Computed values

self-standing CeO<sub>2</sub>(110) film of 8 cationic layers derived from the bulk Fm-3m fluorite structure, with 6 adsorbed H<sub>2</sub>O per face in a 42 Å² surface unit cell by PBEsol on r²SCAN+rVV10 geometries (remark: not checked against measurements) → energy relative to the bulk cubic (fluorite, Fm-3m) phase and free H2O at 0 K -266.5 meV per cation